Fe2Nb2O7 (C2/m), (010) surface, 8.1 Å film; HSE06 (remark: doubtful: this k-mesh is coarse for a metal); ionization energy 6.2 eV
trigonal YF3 (yttrium fluoride) (#165), (0001) surface plane, slab thickness = 10.4 Å; r²SCAN; ionization energy 9.2 eV
BaSI (C2/m), (010) surface, 9.5 Å film; HSE06; ionization energy 5.1 eV
monoclinic IKO3 (010) (#11), slab thickness = 9.6 Å; PBEsol; ionization energy 6.5 eV
rhombohedral AsGa3InSb3 (11-20) (#160), slab thickness = 6.5 Å; HISS (remark: doubtful: this k-mesh is coarse for a metal); ionization energy 5.3 eV
CsPbAs (R3m), (010) surface, 15.3 Å film; PBEsol; ionization energy 3.0 eV
rhombohedral BaVF6 (barium vanadium fluoride) (#166), (11-20) surface plane, slab thickness = 3.7 Å; r2SCAN+rVV10; ionization energy 6.0 eV
RbHgBiBr6 (P312), (11-20) surface, 14.6 Å film; LDA; ionization energy 6.8 eV